{"formula": "Bi₂CaO₄ (110) surface", "sg": "Fdd2", "case": "8.2 Å slab", "xc": "BEEF-vdW", "electron affinity [eV]": 2.25}